Computed values

Q: What does PBEsol give for MnV2Te4 (space group Cm) (remark: doubtful: a reported test of magnetic order or of stability may not show what is said of it)?
A: The net moment is 0.45 μB per atom.

Q: What does PBEsol give for Mn₂FePb₃ (space group Cmmm)?
A: The net moment is 1.07 μB per atom.

Q: What does PBEsol give for Sc₅Fe₄Pd (space group P4/mmm)?
A: The net moment is 0.22 μB per atom.

Task: estimate the TASK result for PuRh2Si2 (space group I4/mmm) (+2% biaxial strain in the (100) plane) (remark: not the ground state).
Answer: net moment 1.15 μB per atom

Q: What does HSE06 give for TiCo₂P₂ (space group I4/mmm) (at the lattice parameters of ZrCo₂P₂)?
A: The net moment is 0.35 μB per atom.

Q: What does MGGAC give for Ca2CrO3I (space group P4/nmm)?
A: The net moment is 0.43 μB per atom.

Q: What does MS1 give for V₂TiSi₂C₅ (space group P3m1) (at the lattice parameters of W₂TiSi₂C₅)?
A: The net moment is 0.07 μB per atom.

Task: estimate the PBEsol result for Sr₂FeMoSe₆ (space group Fm-3m).
Answer: net moment 0.46 μB per atom

Q: What does PBEsol give for CoPd₃ (space group P4/nmm)?
A: The net moment is 0.61 μB per atom.
As measured, CoPd3 (phase not stated) has a saturation moment per atom of 0.84 μB.

Q: What does LDA give for ScTiAg₄ (space group P4/mmm)?
A: The net moment is 0.07 μB per atom.

Q: What does PBEsol give for Mg₂LaSmCu₄ (space group P-6m2) (+0.5% uniaxial deformation along [0001])?
A: The net moment is 0.76 μB per atom.

Q: What does r2SCAN give for FeCo2Pt4Ni (space group P2/m) (-0.5% biaxial strain in the (100) plane)?
A: The net moment is 1.20 μB per atom.

Task: estimate the HSE06 result for Fe₅Co₆Ga (space group Immm).
Answer: net moment 2.08 μB per atom

Q: What does PBEsol+SOC give for MnIr2Zn (space group Fm-3m) (remark: not the ground state)?
A: The net moment is 0.77 μB per atom.

Q: What does HSE06 give for LiOsCl6 (space group R-3m) (at 1 GPa) (remark: doubtful: the cells may be in different spin or electronic states, so their differences needn't come from the stated change)?
A: The net moment is 0.38 μB per atom.

Q: What does SCAN give for CrPt2In (space group P4/mmm) (-2.4% biaxial strain in the (001) plane)?
A: The net moment is 0.00 μB per atom.